Computed values

With DFT (PBEsol), we obtain for TiO₂ in the rutile structure with Ti partially replaced by La and V (1 and 1, respectively, in 16 formula units) (energetically most favorable arrangement found, stress-free (P1), referred to the ideal rutile cell with a ≤ b) (remark: the same calculation in PBEsol on the r2SCAN+rVV10 structure missed its lab check; the rutile cell is partly reconstructed; the rutile cell can't hold a distortion that may lower it) an ε∞,aa of 6.70, an ε∞ (E ∥ b) of 6.72 and an optical-frequency dielectric constant for E ∥ c of 8.07.